gas-phase reaction Cu(hfac)2 + NH3 → Cu(NH2)(hfac) + Hhfac, hfac: hexafluoroacetylacetonato
functional: PBE0-D3(BJ)
remark: not checked against measurements
reaction enthalpy at 298 K: 107.0 kJ/mol
reaction entropy at 298 K and 1 bar: 60 J/(mol K)

bcc Mo Σ5 (001) twist grain boundary containing S, one solute atom per 0.99 nm²
functional: DFT-r2SCAN
remark: this method missed its lab check
segregation energy from a substitutional site in bulk Mo (negative if bound) (most stable site): -2.68 eV

gas-phase reaction [AlMe2(vinyl)]2 → 2 AlMe2(vinyl)
functional: ωB97M(2)//PBE0-D3(BJ)
remark: not checked against measurements
dissociation enthalpy at 298 K: 110.3 kJ/mol

deposition reaction Mo(C$_{6}$H$_{6}$)$_{2}$ + 2 SiHCl$_{3}$ + 2 H$_{2}$ → MoSi$_{2}$ + 2 C$_{6}$H$_{6}$ + 6 HCl (solid MoSi$_{2}$, all other species gaseous)
functional: r²SCAN+rVV10//rev-vdW-DF2
remark: this method missed its lab check, putting depositions too far uphill
electronic reaction energy: 1.75 eV
reaction free energy with each gas at 1 bar (200 °C): -0.30 eV
reaction free energy with each gas at 1 bar (300 °C): -0.73 eV
reaction free energy with each gas at 1 bar (400 °C): -1.15 eV

strontium-doped HfO$_{2}$, monoclinic P21/c polymorph, 6.25% cation-site substitution, 3.12% of O sites vacant as compensation, clamped to the polar phase's (001) plane at 0% biaxial strain, in its own lowest orientation, one quasi-random Hf30Sr2O62 cell
functional: r²SCAN+rVV10
effective coordination number of Sr: 5.8
mean bond length of Sr: 2.396 Å
effective coordination number of Hf: 6.5
mean bond length of Hf: 2.118 Å
effective coordination number of O: 3.3
mean bond length of O: 2.123 Å

Magnéli phase Ti$_{6}$O$_{11}$
functional: RPBE//rev-vdW-DF2
remark: not checked against measurements; has imaginary modes; its phonons are doubtful; open d shells are described poorly without a U; a lower electronic state may exist
harmonic enthalpy of formation at 298 K (from solid Ti and O2 gas at 1 bar): -2.792 eV/atom

an isolated pair of neutral B and F atoms, lowest electronic state found, head-on collision, by centre-of-mass energy
functional: scalar-relativistic LDA
remark: not checked against measurements
distance of closest approach (at 1 eV): 0.877 Å
distance of closest approach (at 3 eV): 0.855 Å
distance of closest approach (at 10 eV): 0.797 Å
distance of closest approach (at 30 eV): 0.698 Å
distance of closest approach (at 100 eV): 0.545 Å
distance of closest approach (at 300 eV): 0.3738 Å

amorphous InGaZnO4 of low density (5.53 g/cm³), In atom (bonded to 6 O; 3.96 Å from the defect) at interstitial H (charge -1; as H on metal; nearest metals Zn at 1.7 Å, In at 1.9 Å, Zn at 2.9 Å, In at 2.9 Å and In at 3.4 Å)
functional: HSE06 on r²SCAN geometries
remark: such values missed their lab check, which had only other elements; a learned potential made the glass; usually not the lowest form at this charge; the sign means little, as η is near 1
quadrupole coupling C_Q of ¹¹⁵In: -153 MHz

NMe3 adsorbed on Co(0001), with a full layer of H in fcc hollows, coverage 1.19 per nm², reacted: C3H10N (with H from the surface, unbound)
functional: vdW-DF2
remark: not checked against measurements; other products may be lower
reactive adsorption energy from the gas (negative if exothermic): -0.36 eV

amorphous phase of In-Ga-Zn-O with 1:1:2 cation stoichiometry, In atom (bonded to 4 O and 1 H; to 4 O without the defect; 2.15 Å from the defect) at interstitial H (charge -1; as H on metal; nearest metals Zn at 1.7 Å, Zn at 1.9 Å, In at 2.2 Å, Zn at 2.7 Å and Ga at 3.5 Å)
functional: LAK on r²SCAN geometries
remark: such values missed their lab check, which had only other elements; a learned potential made the glass; usually not the lowest form at this charge
quadrupole coupling C_Q of ¹¹⁵In: -173 MHz

a regular Hf-O bond near the interface of amorphous HfO2 on amorphous InGa3Zn2O8, 3.0 Å into the amorphous HfO2 from interface 1, total charge 0, reaction: Hf-O + H2O → Hf-OH + H-O
functional: r²SCAN + transition-state theory with a kT/h prefactor
remark: one path at one site in one model; a route with other bond changes is lower; may include a change elsewhere in the stack; the reactants have a lower arrangement; not checked against measurements
log10 of the zero-point-corrected forward rate per second (at 125 °C): -0.8
log10 of the zero-point-corrected forward rate per second (at 400 °C): 5.0

Si(100)-2×1 saturated with one OH and one H per dimer (OH groups aligned on one side of the row), band of the antisymmetric Si-O stretch of O bonded to two Si (one mode per cell) at the reacting site after the step O-H* + SiMe3(NMe2) → O-SiMe3* + HNMe2, 1.2 nm² cell
functional: rev-vdW-DF2
remark: the product may have lower forms
harmonic wavenumber: 984 cm-1

bulk ZnO (P63mc) in which boron occupies 6.25% of the zinc positions (impurity density 2.6×10²¹ cm⁻³), periodic array of neutral dopants, at the undoped r2SCAN lattice, no spin-orbit coupling
functional: HSE06 on r²SCAN geometries
remark: this method missed its lab check
rise of the absorption edge (undoped host with as many electrons in rigid bands): 1.999 eV
optical effective mass (undoped host with as many electrons in rigid bands): 0.550 m_e
unscreened plasma energy (undoped host with as many electrons in rigid bands): 2.57 eV

AlH(CH$_{3}$)$_{2}$F* + TiF$_{3}$* → Al(CH$_{3}$)$_{2}$F* + TiHF$_{3}$* step on the (110) surface of Al$_{3}$Ti with Al termination
functional: RPBE//rev-vdW-DF2
remark: this method puts whole depositions too far uphill
reaction energy (each species adsorbed separately): -0.28 eV

interstitial O in non-crystalline Ga-Zn oxide of metal ratio Ga:Zn = 5:1, charge 0, as a peroxide ion, with O bonded to Ga at 2.06 Å, Ga at 2.07 Å, and O bonded to Ga at 1.93 Å, Ga at 2.06 Å
functional: DFT-r2SCAN
remark: a learned potential made the glass
O-O bond length: 1.480 Å
highest harmonic wavenumber of the defect's atoms, with the host held: 874 cm-1
mean Bader charge of that O: -0.71 e

monoclinic hafnia, copper-for-hafnium substitution (Cu$_{Hf}$), charge -2, spin 1/2, about C1 symmetry, nucleus: O with 1 Cu at 1.91 Å and 2 Hf at 1.99 to 2.09 Å, 1.91 Å from the atom with the most spin
functional: PBEsol on HSE06 geometries
isotropic ¹⁷O hyperfine coupling a: -41.6 MHz
axial ¹⁷O hyperfine coupling b (A∥ = a + 2b): -13.6 MHz
quadrupole coupling eQVzz/h of ¹⁷O: -2.96 MHz
net spin on the atom (in its Voronoi cell): 0.083 electrons

gas-phase dissociative electron attachment e⁻ + VO(OMe)3 → V(OMe)3 + O⁻
functional: PBE0-D3(BJ)//ωB97X-D3(BJ)
remark: not checked against measurements
thermochemical threshold energy at 0 K: 4.53 eV

amorphous In-Ga-Zn oxide (In:Ga:Zn = 2:2:1), In atom (bonded to 4 O at 2.01 to 2.10 Å), defect-free, quenched sample 2
functional: r²SCAN with semicore states
remark: such values missed their lab check, which had only other elements; a learned potential made the glass
quadrupole coupling C_Q of ¹¹⁵In: 262 MHz

uncovered (111) face of copper, surface Cu atom (bonded to 9 Cu, and to Cl of the adsorbate; 0.1 Å above the adsorbate-free surface's top heavy atom; one of 4 alike) beside reacted Al2Cl6 (split into Al2Cl5 (on Cu) and Cl (on Cu)), coverage 1.14 per nm²
functional: r²SCAN+rVV10
remark: other products may be lower
shortest bond length Cu-Cu: 2.49 Å
longest bond length Cu-Cu: 2.58 Å
bond length Cu-Cl (to the adsorbate): 2.69 Å

silicon carbide (SiC) in P6$_{3}$mc, 4H polytype, in hydrostatic tension
functional: DFT-r2SCAN
volume change (at 12% mean linear strain): 40.5 %
volume change (at 14% mean linear strain): 48.2 %
volume change (at 16% mean linear strain): 56.1 %
volume change (at 18% mean linear strain): 64.3 %

amorphous Si$_{3}$N$_{4}$ surface with 4.3 NH$_{2}$ nm⁻² and 4.3 NH nm⁻², reaction [C2H3O2]* + Mo(MeCp)(CO)2(NO) → [C2H3O2]Mo(MeCp)(CO)(NO)* + CO (Mo(MeCp)(CO)2(NO) = dicarbonyl(methylcyclopentadienyl)(nitrosyl)molybdenum) at a full inhibitor layer of acetic acid (bound by AcOH + NH2* → C2H3O2* + NH3; 4.3 per nm²), 1.16 nm² cell, gas at 10 Pa
functional: transition-state theory on optB88-vdW//r²SCAN+rVV10
remark: not checked against measurements; an unconfirmed saddle; its edge-sharing tetrahedra may be unusually reactive; one patch of a glass that a learned potential made; the slab has a lower form; with estimated vibrations
log10 of the net rate per site in s⁻¹, ignoring competing reactions (150 °C): -12.6
log10 of the net rate per site in s⁻¹, ignoring competing reactions (250 °C): -10.5
log10 of the net rate per site in s⁻¹, ignoring competing reactions (350 °C): -9.1

elementary step CCCC_ad → 2 C2_ad on Si-terminated NbSi$_{2}$(10-12)
functional: harmonic transition-state theory on rev-vdW-DF2
remark: this method missed its lab check on barriers
log10 of the forward rate constant in s⁻¹ (200 °C): -0.6
log10 of the forward rate constant in s⁻¹ (300 °C): 1.9
log10 of the forward rate constant in s⁻¹ (400 °C): 3.7
log10 of the backward rate constant in s⁻¹ (300 °C, per site at unit coverages): 8.8

rhombohedral aluminium fluoride, tantalum-for-aluminum substitution (Ta$_{Al}$)
functional: DFT-HSE06
zero phonon line (electron capture at charge +2): 5.79 eV
relaxation energy (electron capture at charge +2): 1.57 eV
mean phonon energy (electron capture at charge +2): 87 meV
lower bound on the Huang Rhys factor (electron capture at charge +2): 18.1
classical barrier to nonradiative capture (electron capture at charge +2): 2.84 eV
emission peak if radiative (electron capture at charge +2): 4.22 eV

the gas-phase dissociative electron attachment e⁻ + GeMeEt → GeMe⁻ + C2H5
functional: PBE0-D3(BJ)//ωB97X-D3(BJ)
remark: not checked against measurements
thermochemical threshold energy at 0 K: 1.63 eV

formation of [Ru(C$_{2}$H$_{7}$NO)(H$_{2}$O)$_{4}$]²⁺ from [Ru(H$_{2}$O)$_{6}$]²⁺ and C$_{2}$H$_{7}$NO with release of 2 H$_{2}$O in aqueous solution, ligand, in any protonation state: ethanolamine
functional: ωB97M-V/SMD//B3LYP-D4 with 12 explicit outer waters
remark: this method missed its lab check; the method's mean absolute error on like measurements is 1.8 log units; a structure keeps a stray imaginary mode
log10 of the binding constant at 25 °C: 10.1
standard Gibbs energy of reaction at 25 °C: -57.9 kJ/mol

RP-type layered perovskite Sr$_{2}$ZrO$_{4}$, (001) film at 0% biaxial strain, space group P42/ncm
functional: DFT-PBEsol
remark: not checked against measurements
lowest zone-center optical phonon (28-atom cell, no LO-TO splitting): 38 cm-1
highest zone-center optical phonon (28-atom cell, no LO-TO splitting): 783 cm-1

reaction Al(C2H5)3Cl* + ScCp2* → Sc(C2H5)Cp2* + Al(C2H5)2Cl* on Al/Sc-terminated Al3Sc(111)
functional: harmonic transition-state theory on r²SCAN+rVV10//rev-vdW-DF2
remark: the same calculation in rev-vdW-DF2 missed its lab check on barriers; close to its periodic image, so may depend on the cell's size; only an estimate, as no saddle converged
log10 of the forward rate constant in s⁻¹ (200 °C, per site at unit coverages): 4.1
log10 of the forward rate constant in s⁻¹ (300 °C, per site at unit coverages): 5.2
log10 of the forward rate constant in s⁻¹ (400 °C, per site at unit coverages): 6.0
log10 of the backward rate constant in s⁻¹ (300 °C, per site at unit coverages): 3.7

amorphous phase of In-Ga-Zn-O with 1:3:6 cation stoichiometry, In atom (bonded to 6 O; 3.57 Å from the defect) at interstitial H (charge -1; as H on metal; nearest metals Ga at 1.6 Å, Zn at 2.0 Å, Zn at 2.1 Å, Zn at 3.2 Å and Zn at 3.3 Å)
functional: HSE06 on r²SCAN geometries
remark: such values missed their lab check, which had only other elements; a learned potential made the glass; usually not the lowest form at this charge
quadrupole coupling C_Q of ¹¹⁵In: 342 MHz

P on Al sites at the (211) twin boundary in θ-CuAl$_{2}$, substituting for Al 1.5 Å from the boundary plane, one solute atom per 0.74 nm²
functional: DFT-r2SCAN
remark: not checked against measurements
segregation energy from a substitutional site in bulk CuAl2 (negative if bound): -0.12 eV

gas-phase reaction Al(CH3)BrCl → AlBr + CH3Cl
functional: transition-state theory on r²SCAN-D4//PBE0-D3(BJ) with Lindemann falloff
remark: the same calculation in ωB97M-V missed its lab check on main-group rates; the program warned about an electronic state
log10 of the rate constant in s⁻¹ (300 °C, in 100 Pa of N2): -24.2

AlN(0001) with 3/4 ML NH$_{2}$ and 1/4 ML NH$_{3}$ on the top-layer Al atoms, butanethiol adsorbed, 1.00 nm² cell
functional: transition-state theory on rev-vdW-DF2//r²SCAN+rVV10
remark: not checked against measurements; the polar slab has an unscreened field
log10 of the rate constant of molecular desorption in s⁻¹ (150 °C): 12.6

bond scission of adsorbed HCO that gives CO* and H* on ruthenium (10-11)
functional: rev-vdW-DF2
remark: this method missed its lab check
activation barrier from the adsorbed reactant: 0.53 eV